Simulation summary

We ran r2SCAN+U on monoclinic Cd2CoO6Te (P21/c, no. 14) and found that its incompressibility is 161 GPa.